crystal, space group, case, theory, remark, ΔE_sub [eV]
cubic intermetallic Ca2Rh, #225, "platinum at the rhodium position, 1 out of 16", OFR2, doubtful: it includes the strain energy of another functional's geometry, -1.7
rhombohedral Bi, R-3m, "Al substituting for Bi, 1 in 32", SevenNet-l3i5 (machine-learned potential), -, 0.7
trigonal Hf3S4Te2, #156, "zirconium at the hafnium position (site 2 of 3), 1 out of 12", rev-vdW-DF2, doubtful: it includes the strain energy of another functional's geometry, 0.1
BaPtN, P42/mmc, "Au substituting for Pt, 1 in 8", HSE, -, 1.5
monoclinic HfAsO4F, #12, "chlorine at the oxygen position (site 1 of 3), 1 out of 16", r²SCAN, -, 3.0
rhombohedral intermetallic La2Sc, #155, "strontium at the lanthanum position (next to 6 La and 6 Sc), 1 out of 16", SevenNet-l3i5 (machine-learned potential), -, 0.6
Ta3Cu, Pm-3n, "Zr substituting for Ta, 1 in 24", GGA-PBEsol, -, -0.1
cubic intermetallic Ta15W, #221, "niobium at the tantalum position (site 1 of 4), 1 out of 30", OFR2, doubtful: it includes the strain energy of another functional's geometry, 0.0
rhombohedral Cd5ZnS5Se, #146, "bromine at the sulfur position (site 3 of 3), 1 out of 10", HSE, doubtful: it includes the strain energy of another functional's geometry, 1.2
rhombohedral rubidium indium bismuth hydride (RbInBiH), #160, "tellurium at the bismuth position, 1 out of 8", r²SCAN, doubtful, -0.4
monoclinic niobium arsenide (NbAs2), #12, "molybdenum at the niobium position, 1 out of 16", r²SCAN, doubtful, 1.1
orthorhombic yttrium copper tin germanide (Y2Cu4SnGe3), #21, "zinc at the copper position (site 3 of 3), 1 out of 12", HSE, -, 0.3
B6C, R-3m, "Ge substituting for B (next to 1 C), 1 in 48", GGA-PBEsol, -, 2.5
monoclinic Mg3Y2Si3N8, #6, "aluminum at the silicon position (site 2 of 2), 1 out of 6", HSE, -, 1.7
Ruddlesden–Popper Sr3Ti2O7, -, "arsenic at the oxygen position (site 2 of 3), 1 out of 14", GGA-PBEsol, -, 6.5
tetragonal zirconium niobium silicide (Zr2NbSi2), #127, "tungsten at the niobium position, 1 out of 6", PET-OMat-S (machine-learned potential), -, 0.6